DFT results

We ran PBEsol on InMnTa2 (space group P4/mmm) and found that its volume is 16.6 Å³ per atom. We ran HSE12s on neutral antisite silver on the lead sublattice in PbAgCs2Cl6 (space group I4/m) (simulation box of 40 atoms) and found that its density of states within about 0.4 eV of the Fermi level is 0.168 states/eV per atom.